Calculated properties

Task: estimate the HSE06 result for a Zn_Ti center in cubic SrTiO3 (Pm-3m, no. 221).
Answer: nearest-neighbor Zn-O distance (charge state 0) 1.98 Å and off-center displacement of Zn (charge state 0) 0.10 Å

Q: What does r²SCAN give for a Zn_i center in zircon (ZrSiO4)?
A: The nearest-neighbor Zn-O distance (charge state +2) is 1.91 Å, the nearest-neighbor Zn-O distance (charge state +1) is 1.99 Å and the nearest-neighbor Zn-O distance (charge state 0) is 2.02 Å.